DFT results

Compound  Space group  System  Theory  Remark  Result
Ge  -  C–Sn complex ($\mathrm{C_{Ge}}$–$\mathrm{Sn_{Ge}}$), at the measured lattice, charge 0, C3v symmetry, local vibrational mode: the highest of 2, 2-fold degenerate  HSE06  -  harmonic wavenumber (64-site cell, one k-point) 558 cm-1
In1 P1  -  P–Se complex ($\mathrm{P_{In}}$–$\mathrm{Se_{P}}$), charge +1, C3v symmetry, local vibrational mode: the 2nd highest of 5  r2SCAN  may lie within the host's longitudinal optical band  harmonic wavenumber 359 cm-1; harmonic wavenumber (64-site cell, one k-point) 362 cm-1
amorphous SiO$_{2}$ with a surface OH density of 4.1 nm⁻²  -  band of the Si-O stretch of OH bonded to Mo and Si (mixed with the Si-O stretch of OH bonded to Si; one mode per cell) at the reacting site before the step O-H* + O-MoOCl3* → (O)2MoOCl2* + HCl (earlier: MoOCl4 binds at O-H and loses Cl as HCl), 1.5 nm² surface cell  PBEsol  such values missed their lab check in r2SCAN+rVV10; one small patch, and a learned potential made the glass  harmonic wavenumber 879 cm-1
hydroxylated α-Al$_{2}$O$_{3}$(0001) slab bearing 15.3 bridging OH per square nanometer of surface  -  band of the O-H stretch of hydrogen-bonded OH bonded to two Al (the higher in wavenumber of 2 such; one mode per cell) at the reacting site before the step O-H* + O-HfCl3* → (O)2HfCl2* + HCl (earlier: HfCl4 binds at O-H and loses Cl as HCl), 1.4 nm² surface cell  PBEsol  such values missed their lab check in r2SCAN+rVV10  harmonic wavenumber 3522 cm-1
β-Si$_{3}$N$_{4}$(0001) with 6.0 NH$_{2}$/nm² and 6.0 NH/nm²  -  band of the Si-N stretch of NH2 bonded to Si (mixed with the motion of the slab's own bonds; one mode per cell) at the reacting site after the step N-HfCl2(NH2)* + NH3 → N-HfCl(NH2)2* + HCl (earlier: HfCl4 binds at N-H and loses Cl as HCl, then NH3 replaces the grafted group's Cl with NH2, releasing HCl), 1.5 nm² surface cell  PBEsol  such values missed their lab check in r2SCAN+rVV10; the product may have lower forms; less sure, as it couples to atoms that were held  harmonic wavenumber 811 cm-1
hexagonal La$_{2}$O$_{3}$  P-3m1  Hf–N complex ($\mathrm{Hf_{La}}$–$\mathrm{N_{O}}$), charge -2, at a 4-fold site of O, C1 but nearly Cs symmetry, local vibrational mode: the highest of 2, mainly a stretch of Hf-N  PBEsol at r2SCAN's lattice  its lab check passed, but had no case like this  harmonic wavenumber 666 cm-1
adsorbate-free W(110)  -  gain peak (mostly the symmetric C-H stretch of CH2 bonded to C and S) in the infrared difference spectrum (after less before, reacting groups only, field normal to the surface, 20 cm-1 line width) of the step EtSH → SEt* + H* (EtSH dissociates at a bond to H), 1.1 nm² surface cell  r2SCAN+rVV10  such values missed their lab check in r2SCAN+rVV10; the product may have lower forms  harmonic wavenumber 3041 cm-1
(NH$_{2}$ + H)/GaN(10-10) at full coverage (one NH$_{2}$ atop each surface Ga, one H atop each surface N)  -  band of the Ga-N stretch of NH bonded to Ga and Hf (mixed with the Ga-N stretch of NH2 bonded to Ga and Hf; one mode per cell) at the reacting site after the step N-H* + HfCl4 → N-HfCl3* + HCl, 1.0 nm² surface cell  PBEsol  the product may have lower forms  harmonic wavenumber 492 cm-1